DFT results

Calculations on the etch step CCl4(g) → CCl3 (on 1 Ru) + Cl (on 1 Ru), where the CCl3 is held only through its Cl, with no bond from its C to the surface (CCl4 breaking its C-Cl bond) on pristine RuO₂(110) surface (1.18 nm² surface cell) with r²SCAN+rVV10 (remark: r2SCAN+rVV10's magnetism here may be an artefact) yield a qTS(Ru) of the reacting atom (Bader) of 1.77 e, a qTS(C) of the reacting atom (Bader) of 0.45 e and a qTS(Cl) of the reacting atom (Bader) of -0.36 e.